When a P_Si-Ti_Si pair in 4H-SiC (4H polytype, charge 0, spin 1/2, on the quasi-cubic site of Si and the quasi-cubic site of Si, about C1 symmetry, nucleus: Ti with 4 C at 2.02 to 2.11 Å, part of the defect and with the most spin) is calculated with DD-PBE0 on HSE06 geometries (remark: transition-metal guests' couplings missed their lab check; the orbital term is left out, and may be large), the dipolar hyperfine constant T for ⁴⁷Ti (A∥ = a_iso + 2T) is 11.2 MHz.
We ran PBEsol on HSE06 geometries on an Al_Si-Ti_Hf pair in tetragonal HfSiO4 [I4_1/amd] (charge +2, spin 3/2, about C1 symmetry, nucleus: Ti with 7 O at 1.93 to 2.30 Å, part of the defect, 4.64 Å from the atom with the most spin) (remark: transition-metal guests' couplings missed their lab check; the orbital term is left out, and may be large) and found that its dipolar hyperfine constant T for ⁴⁷Ti (A∥ = a_iso + 2T) is 0.03 MHz.
When C on O's site next to Ti on Hf's site in monoclinic HfO2 [P21/c] (charge +1, spin 1/2, on the O site with 3 Hf at a mean 2.08 Å, about C1 symmetry, nucleus: Ti with 1 C at 1.96 Å and 6 O at 1.99 to 2.23 Å, part of the defect, 1.96 Å from the atom with the most spin) is calculated with DD-PBE0 on HSE06 geometries (remark: transition-metal guests' couplings missed their lab check; this charge is never the stable one; the orbital term is left out, and may be large), the dipolar hyperfine constant T for ⁴⁷Ti (A∥ = a_iso + 2T) is 2.61 MHz.
We ran r2SCAN on HSE06 geometries on Re on Ti's site in tetragonal SrTiO3 [I4/mcm] (charge 0, spin 3/2, about C4h symmetry, nucleus: Ti with 6 O at 1.93 to 1.96 Å, 3.92 Å from the atom with the most spin, mean of 6 alike) (remark: hardly checked against measurements for such a metal; some of the distortion may be the host's own; the orbital term is left out, and may be large; in a test radical the isotropic part was over 25% off the all-electron value) and found that its dipolar hyperfine constant T for ⁴⁷Ti (A∥ = a_iso + 2T) is -0.18 MHz.